When the reaction SnCl4 → SnCl3* + Cl* (opening one of the surface's Si-Si bonds) on Si(110):H with one Si–H bond per top-layer atom (1.25 nm² cell) is calculated with r²SCAN+rVV10 (remark: this method missed its lab check on barriers; a lower path may exist), the activation barrier from the adsorbed state is 2.20 eV and the ΔE‡ relative to the separated reactants is 1.85 eV. We ran rev-vdW-DF2//r²SCAN+rVV10 on the reaction Et* + H* → C2H6 (ligand's removal by adsorbed hydrogen; following C2H6 → Et* + H*) on clean rhodium (111) surface (0.99 nm² cell) (remark: not checked against measurements; its electronic state is in doubt; r2SCAN+rVV10's magnetism here may be an artefact) and found that its activation energy is 0.51 eV and its barrier for the back reaction of the adsorbed products is 0.58 eV.